[r²SCAN+D3(BJ)-ATM] VMoSi4 in No. 12, in the unit cell of TaMoSi4: calculated Eg = 0.0 eV
[LDA] ScZrGa4 in F-43m: frequency of the lowest Γ-point optical mode (negative values denote imaginary frequencies) = 61.85 cm^-1
[r2SCAN] Zn3S2Te in No. 160: cell parameter a = 3.985 angstrom, lattice constant c = 29.39 angstrom, theoretical density = 4.781 g/cm³, average nearest-neighbor distance = 2.381 angstrom
[MACE-MPA-0 (machine-learned potential)] SrRhGa in No. 129 (remark: without LO-TO splitting): top zone-centre optical mode = 209 cm^-1
[rev-vdW-DF2] Zr2ZnN in No. 63 (remark: doubtful: it includes the strain energy of another functional's geometry): formation energy per atom = -1.2 eV per atom
[LC-ωPBE] Na3Cd2Cl7 in No. 139: calculated minimum direct energy gap = 9.601 eV
[r2SCAN] RuAl in P4/mmm: theoretical density = 8.020 g/cm³, average nearest-neighbor distance = 2.582 angstrom, cell parameter a = 2.978 angstrom, lattice constant c = 2.989 angstrom, mean bond length between the Ru site and its 12 nearest neighbours = 2.714 angstrom; vs experiment: RuAl (B2, Pm-3m): density = 7.95 g/cm³
[PBEsol] SrPtPb3 in No. 107, external pressure of 5 GPa: frequency of the lowest Γ-point optical mode (negative values denote imaginary frequencies) = 28.58 cm^-1